DFT results

[PET-OMat-S (machine-learned potential)] CGeSnTi in P3m1: lowest optical-branch frequency at the BZ center (negative for an imaginary mode) = 60.20 cm-1
[rev-vdW-DF2] MoSe8TiW2 in Pmm2, P = 1 GPa: density of electronic states g(E) within roughly 0.4 eV on either side of the Fermi level = 0.320 states/eV per atom
[PBE] AlC2GeSc4 in P-6m2, uniaxial strain ∥ [0001]: -1.5%: a-axis lattice constant = 3.311 Å, c lattice constant = 14.34 Å, crystal density = 3.701 g/cc, ⟨d_NN⟩ = 2.463 Å, shortest Sc–X distance (X in the first shell) = 2.271 Å, distance from Sc to its farthest first-shell neighbor = 2.272 Å
[PBEsol] fcc iridium, P = 12 GPa: density of electronic states g(E) within roughly 0.2 eV on either side of the Fermi level = 0.868 states/eV per atom, average Fermi velocity = 8.280 10⁵ m/s